HSE06 gives half-Heusler NiZrGe a calculated minimum direct band gap of 1.42 eV and a calculated band gap including spin-orbit coupling of 0.83 eV.